DFT results

According to LAK on r2SCAN geometries, an O atom (bonded to 1 In, 1 Ga and 1 Zn; 2.73 Å from the defect) at interstitial H (charge +1; as a hydroxyl; nearest metals In at 2.6 Å, In at 2.6 Å, Zn at 2.8 Å, In at 2.8 Å and Zn at 3.0 Å) in low-density a-InGaZnO4 model with ρ = 4.75 g·cm⁻³ (remark: such values missed their lab check; a learned potential made the glass; the sign means little, as η is near 1) has a ¹⁷O NMR quadrupolar coupling parameter C_Q of -4.05 MHz.